r²SCAN+rVV10 gives the reaction As-Se + H2 → As-H + H-Se of one molecule with one As-Se bond in amorphous-phase As2Se3 (transition state for one 2.67 Å As–Se bond chosen for a low TS energy, attacked As bonded to 3 Se, leaving Se bonded to 2 As with a bond angle of 108°) (remark: a learned potential made the glass) a net Bader charge of the arsenic atom under attack of 0.62 e, a partial charge (Bader) on the leaving Se of -0.47 e, a Bader effective charge of the attacking H atom from the molecule of -0.19 e and an atoms-in-molecules (AIM) net charge of the transferred hydrogen of 0.13 e. transition-state theory on RPBE with PBEsol's prefactor gives the isolated Ni adatom on Pd(111) at an A step (square microfacet) (remark: the same calculation in r2SCAN+rVV10 missed its lab check on barriers; the slab's magnetism may be an artefact) an adatom jump rate per path on the terrace at 25 °C of 1.7e+10 s⁻¹ and an adatom jump rate per path on the terrace at 100 °C of 4.7e+10 s⁻¹. HSE06 predicts that the complex formed by a Ga monovacancy and the H interstitial in β-gallia [No. 12] (Ga site surrounded by 4 O atoms averaging 1.84 Å away, m_tot(q = -1) = 1 μB, m_tot(q = -2) = 0 μB, q = -1 not in its ground-state configuration) has a ΔQ in the one-dimensional configuration coordinate diagram (-1/-2) of 2.47 amu^½ Å and a maximum atomic displacement between charge states -1 and -2 of 0.14 Å. HISS predicts that C substituting for O, with H added, near the a-SiO2/a-InGaZnO4 interface (distance from interface 2 into the amorphous InGaZnO4: 6.4 Å) (remark: one site in one model; includes a wider rearrangement of the stack; an unsure charge correction; not checked against measurements) has a binding energy with respect to atomic H (positive = exothermic binding), q = +5 → +5 of 5.55 eV and a binding energy Eb referenced to an isolated H atom, positive for a bound state, for the Fermi level at the conduction band minimum of amorphous InGaZnO4 of 2.81 eV. HSE06 predicts that the complex formed by O-site C and Hf-site Y in ordered Hf0.5Zr0.5O2 [No. 7] (polar orthorhombic phase, Hf and Zr in alternate (001) planes, charge 0, spin 1/2, on the O site with 2 Hf and 2 Zr at a mean 2.19 Å, about C1 symmetry, nucleus: O with 2 Zr at 2.10 to 2.17 Å, 1 Hf at 2.18 Å and 1 Y at 2.23 Å, 2.89 Å from the atom with the most spin) (remark: this charge is never the stable one) has a ¹⁷O isotropic hyperfine coupling constant of -6.00 MHz, an anisotropic part b of the ¹⁷O hyperfine interaction (A∥ = a_iso + 2b) of -2.17 MHz, a ¹⁷O quadrupolar coupling constant CQ of -1.48 MHz, a η_EFG of 0.81, a spin density integrated over the atom's Voronoi cell of 0.015 electrons and a local s-channel spin population (PAW-sphere projection) of 0.001 electrons. transition-state theory on rev-vdW-DF2//r²SCAN+rVV10 gives the reaction O-H* + Sn(OMe)4 → O-Sn(OMe)3* + MeOH (first ligand exchange) on hydroxylated α-Al2O3(0001) with 15.3 bridging OH per nm² (slab area 1.37 nm² per cell) (remark: r2SCAN+rVV10 missed its lab check on barriers; the products lie above the transition state) a log10(k/s⁻¹) from the adsorbed state at 100 °C of 11.1, a log10(k/s⁻¹) from the adsorbed state at 200 °C of 11.5, a log10(k/s⁻¹) from the adsorbed state at 300 °C of 11.8 and a log10(k/s⁻¹) from the adsorbed state at 400 °C of 11.9. harmonic transition-state theory on r²SCAN+rVV10//rev-vdW-DF2 gives the reaction HCN* → CH* + N* on Si-terminated tetragonal WSi2(112) precovered with 12.1 N per nm² (1.24 nm² cell) (remark: the same calculation in rev-vdW-DF2 missed its lab check on clean surfaces' barriers; the surface itself rearranges; the layer rearranges into a lower form than its reference; the layer has a lower arrangement that the search missed; the barrier may be too high, as the path starts above the reactants' lowest state; the saddle has no imaginary mode on a rigid slab; counts from the reactant's rearranged layer; the top may be too high, as its layer is in a higher form than the reactant's; may include a further rebuilding of the surface; a lower path, on which other bonds change too, may exist; the barrier may be too low, as DFT didn't follow the whole path) a log₁₀ of the forward rate constant kf (s⁻¹) at 200 °C of -7.6, a log₁₀ of the forward rate constant kf (s⁻¹) at 300 °C of -4.0 and a log₁₀ of the forward rate constant kf (s⁻¹) at 400 °C of -1.5. PBEsol gives the band of the torsion of NH2 bonded to Al (mixed with the wag of NH2 bonded to Al; one mode per cell) at the reacting site after the step N-H* + N-Hf(NH2)3* → (N)2Hf(NH2)2* + NH3 (earlier: HfCl4 binds at N-H and loses Cl as HCl, then NH3 replaces the grafted group's Cl with NH2, releasing HCl (three times)) on AlN(10-10), with one NH2 on each top Al and one H on each top N (0.9 nm² cell) (remark: not checked against measurements; the product may have lower forms; less sure, as it couples to atoms that were held) an infrared intensity per cell for polarization perpendicular to the surface of 0.0 km/mol. HISS gives As on Zr's site in monoclinic ZrO2 [P21/c] (net spin 1 μB at charge -2 and 0 μB at charge -3) (remark: one charge is never the lowest (negative U); the same atoms are lower as another defect; a lower electronic state was found; such values missed their lab check) a Franck-Condon photoionization energy for electron release from charge -3 of 1.78 eV. r²SCAN+rVV10 gives the band of the C-C stretch of CH3 bonded to C (mixed with the N-C stretch of CH3 bonded to N; the higher in wavenumber of 2 such; 3 modes per cell) at the reacting site after the step O-H* + Hf(NEtMe)4 → O-Hf(NEtMe)3* + HNEtMe on α-cristobalite SiO2(101) with 4.9 single silanols per nm² (1.6 nm² cell) (remark: such values missed their lab check in r2SCAN+rVV10; the product may have lower forms) an intensity-weighted harmonic frequency ΣI_iω_i/ΣI_i of 1052 1/cm. DLPNO-CCSD(T)/CBS//B3LYP-D4 plus ωB97M-V/SMD solvation gives the attack of aqueous F⁻, accompanied by NH4⁺, on SiGe (modeled by the SiH3-GeH3 cluster) with rupture of the Si–Ge bond (3 extra explicit H2O, [preassociated etchant] = 1 M, associative mechanism) (remark: this method missed its lab check; the change with temperature is unreliable; ωB97M-V's barriers for Ge and SiGe are far above those from measured etch rates) a log₁₀(k_TST/s⁻¹) per bond (80 °C, [preassociated etchant] = 1 M) of -0.9. r²SCAN with semicore states gives an O atom (bonded to 4 In at 2.11 to 2.36 Å) in amorphous In-Zn-O with In:Zn = 5:1 (non-defective cell, melt-quench realization 3) (remark: such values missed their lab check; a learned potential made the glass) a ¹⁷O C_Q of 1.94 MHz. r²SCAN ΔSCF gives a Ga atom (with a share of the trapped electrons; neighbours O at 1.84, 1.89 and 1.94 Å; nearest metal In at 2.74 Å; 1.8 Å from the defect) at an O vacancy (charge 0; the missing O was bonded to 2 In and 1 Ga; nearest metals In at 1.8 Å, Ga at 1.8 Å, In at 2.5 Å, Ga at 3.6 Å and Ga at 3.6 Å) in amorphous In-Ga oxide (In:Ga = 1:2) (remark: not checked against measurements; a learned potential made the glass) a core-electron binding energy shift ΔCEBE of Ga 2p from the Ga mean in the defect-free film of -0.49 eV. r2SCAN gives a Zn atom (neighbours O at 1.94, 1.96 and 2.02 Å; H at 1.73 Å; nearest metal Zn at 2.89 Å; 1.73 Å from the defect) at an O vacancy holding two H (charge +2; as one H on metal and a hydroxyl; the missing O was bonded to 4 Zn; nearest metals Zn at 1.9 Å, Zn at 2.0 Å, Zn at 2.4 Å, Zn at 2.7 Å and Zn at 3.5 Å) in amorphous Ga-Zn-O with Ga:Zn = 1:5 (remark: not checked against measurements; a learned potential made the glass; without the cell's charged background, about 0.2 eV higher per unit of positive charge; with the core hole its sign may differ) a Zn 1s binding energy shift in the initial-state approximation, relative to the Zn mean in the pristine film of 0.66 eV and a ΔEB(Zn 1s, initial state) with respect to the same site in the defect-free cell of 0.90 eV. r²SCAN molecular dynamics gives the recoil ejection of TiCl from the surface of initially bare TiN(100), then modified (added Cl: 8.4 per nm²) (kick along the outward normal to the group TiCl as a whole, which has 5 Ti-N bonds to the surface and whose Ti lies 2.21 Å below the highest atom, 0.71 nm² cell at 0 K, one trajectory after a recoil of 10.87 eV) a max atomic displacement (slab atoms, at the time of TiCl escape) of 0.76 Å. binary-encounter-Bethe (BEB) theory on G0W0 levels//ωB97X-D3(BJ) predicts that gaseous Si(iBu)Cl2 (name: dichloro(isobutyl)silicon) (remark: not checked against measurements) has a total electron-impact ionization cross section Q_ion(10 eV) of 0.188 Å², a total electron-impact ionization cross section Q_ion(12 eV) of 0.532 Å², a total electron-impact ionization cross section Q_ion(15 eV) of 2.90 Å², a total electron-impact ionization cross section Q_ion(20 eV) of 8.07 Å², a total electron-impact ionization cross section Q_ion(30 eV) of 15.3 Å² and a total electron-impact ionization cross section Q_ion(50 eV) of 20.7 Å². r2SCAN gives an unsupported 0.48-nm-thick nanosheet with (110) faces, made of intermetallic ScAl [No. 221] (at 300 K, for charge transport in the [001] direction in a slab of 2 atomic planes) (remark: not checked against measurements) a ballistic conductance divided by width (Gb/W) of 3.67 G₀/nm, an area-normalized ballistic conductance of 0.596 ×10¹⁵ S/m², a ratio of ballistic conductance per cross-sectional area to that of the bulk of 1.57 and a conductivity relative to bulk at the same constant relaxation time of 1.48. LDA predicts that Ba- and W-codoped o-Hf0.5Zr0.5O2 (Pca2₁), Ba at 6.25% and W at 6.25% of the cation sublattice (fully relaxed, single Hf14Zr14Ba2W2O64 SQS) has a direction-averaged clamped-strain static permittivity of 27.3, a static relative permittivity εr along the long axis a at constant strain of 23.3, a clamped static relative permittivity along b of 31.1 and a static dielectric constant along the polar c axis at fixed strain of 27.5. HISS + transition-state theory with r²SCAN prefactors gives H interstitial in amorphous InGaZnO4 (cooling rate 3 K/ps) (realization no. 1 of the 168-atom cell) (remark: a learned potential made the glass; the activation energy is too high, to judge by measurements; corrected for the glass's own relaxation) a log10 D0 (cm²/s), q = +1, 100–400 °C of -0.5. PBEsol ΔSCF on r²SCAN+rVV10 geometries predicts that an N atom (bonded to 2 H and N) of intact adsorbed N2H4 on bare (110) face of GaAs (adsorbate coverage of 0.74 per nm²) (remark: its lab check passed, but had no case like this) has a N 1s BE (vs. E_vac of the adsorbate-free surface, one-point calibration to experiment) of 405.35 eV. r2SCAN gives a Zn atom (bonded to 5 O; to 4 O without the defect; 2.71 Å from the defect) at interstitial H (charge -1; as a hydroxyl; nearest metals Zn at 2.4 Å, Zn at 2.5 Å, Zn at 2.7 Å, Zn at 2.8 Å and In at 2.8 Å) in amorphous In-Zn-O with In:Zn = 1:5 (remark: such values missed their lab check; a learned potential made the glass; it may ionize in a larger cell; metals trap two of the electrons, and in HSE06 such forms are almost never as stable as charge +1; includes a lasting rearrangement of the glass) a ⁶⁷Zn C_Q of 11.3 MHz and a quadrupolar asymmetry of 0.83. r²SCAN+rVV10//rev-vdW-DF2 predicts that the reaction Ti(N(CH3)2)2Cl2* → Ti(CH3NCH2)(N(CH3)2)Cl2* + H* on Si-terminated C54-TiSi2(111) precovered with 17.6 Ti per nm² (cell cross-section 1.36 nm^2) (remark: the same calculation in rev-vdW-DF2 missed its lab check on clean surfaces' barriers) has an energy of the activated complex relative to the reactant in the gas phase of -4.34 eV and an ETS(covered) − ETS(clean), both relative to the gas phase of -3.81 eV. RPBE//r²SCAN+rVV10 gives the reaction Cl* + H* → HCl(g) (recombinative desorption) at two bonded surface atoms (In-Cl and N-H) on otherwise clean InN(11-20) (1.40 nm² cell) (remark: r2SCAN+rVV10 missed its lab check on barriers; no saddle was found) an Ea of 2.07 eV. rev-vdW-DF2//r²SCAN+rVV10 gives the reaction N-SiHCl2* + NH2 → N-SiHCl(NH2)* + Cl (ligand's substitution by a radical; following N-H* + SiHCl3 → N-SiHCl2* + HCl; the grafted Si is bonded to one NH of the surface) on NH2/NH-terminated β-Si3N4(0001) (6.0 NH2 nm⁻², 6.0 NH nm⁻²) (periodic surface cell, 1.50 nm²) (remark: not checked against measurements; a barrierless path may exist; a higher saddle may lie on the way; a lower path may exist; an electron probably moves on adsorption; the surface has already gained unpaired spins) a transition-state energy relative to the adsorbed state of 1.27 eV.